Calculated properties

Ru(0001) slab with an ordered (2×2) overlayer of O adatoms in threefold hcp positions (¼ monolayer), adsorbed product of the step Pt(MeCp)Me3 → C9H15Pt* + H* (Pt(MeCp)Me3 dissociates at a C-H bond of the ring's methyl), coverage 0.99 × 10¹⁴ cm⁻²; r2SCAN on r2SCAN+rVV10 geometries (remark: the product may have lower forms); work function (WF) of the surface with the adsorbed species 4.20 eV